Task: estimate the r2SCAN+rVV10 result for Si(100)-(2×1) with one H on each dimer atom and adsorbed HCHO (coverage 0.85 per nm², reacted: CH3O (with H from the surface, on Si)) (remark: not checked against measurements; other products may be lower).
Answer: E_ads for reactive adsorption from the gas phase (negative if exothermic) -2.09 eV